At the PBEsol+DMFT level, a (001) film of PtCu2 (about 11 Å thick, with Ni for the outermost Cu) shows a largest lasting moment of a d shell in the paramagnet of 0.887 μB and a largest instantaneous moment of a d shell of 1.051 μB.

According to GAM, the (10-10) surface of Mn2Co3Ge (P-3m1) (10.4 Å film) has a work function of 4.1 eV.